Simulation summary

formula  functional  remark  calculated Eg (Tauc) [eV]  n at 633 nm
amorphous 95.3ZrO2-4.7Ta2O5 (mol%)  r2SCAN with HSE06's shift  a learned potential made the glass  5.001  2.216